DFT results

gas-phase reaction Zr(OMe)3(OiPr) → Zr(OMe)2(OiPr) + OMe; a collision-limit estimate on PBE0-D3(BJ) (remark: not checked against measurements); upper bound on log10(k∞/s⁻¹) at 200 °C: -29.8; upper bound on log10(k∞/s⁻¹) at 300 °C: -21.1; upper bound on log10(k∞/s⁻¹) at 400 °C: -15.0